Simulation summary

Compound & System & Theory & Remark & Result \\
\hline
amorphous gallium zinc oxide with an atomic Ga:Zn ratio of 1:5 & O atom (bonded to 4 Zn at 1.92 to 2.00 Å) (the lower in coupling of 2 such), quenched structure 7, no defects & r2SCAN with semicore states & such values missed their lab check; a learned potential made the glass; the sign means little, as η is near 1 & nuclear quadrupole coupling constant C_Q of ¹⁷O 2.11 MHz \\
pristine TiN (100) facet & surface Ti atom (bonded to 5 N, and to N of the adsorbate; level with the adsorbate-free surface's top heavy atom; one of 4 alike) beside the adsorbed product of the step Sn(NMe2)4 → Sn(NMe2)3* + NMe2*, adsorption density 0.86 nm⁻² & RPBE ΔSCF on r2SCAN+rVV10 geometries & its lab check passed, but had no case like this; the product may have lower forms & XPS chemical shift of Ti 2p3/2 from the substrate component 0.26 eV \\
amorphous Si$_{3}$N$_{4}$ terminated with 4.3 F and 4.3 NH per nm² & reacted O3 (split into O (on N) and O2 (on Si)), adsorption density 0.86 nm⁻² & r2SCAN on r2SCAN+rVV10 geometries & one small patch, and a learned potential made the glass; the surface is metastable, as it has a lower form; other products may be lower & change in the vacuum energy level from the adsorbate-free to the adsorbate-covered surface 0.86 eV \\
amorphous SiO$_{2}$ surface with an OH density of 4.1 nm⁻² & etch step (*O)3Si(OH) + HF(g) → (*O)3SiF + H2O(g) (HF replacing OH), initial d(Si–O) = 1.60, 1.63, 1.64, 1.64 Å at one Si site, 1.45 nm² supercell & ωB97M-V//r2SCAN+rVV10 & not checked against measurements; one patch of a glass that a learned potential made; one site of one small amorphous model; the surface is metastable, as it has a lower form & adsorption energy of the reactant in the initial state, negative when bound -0.59 eV \\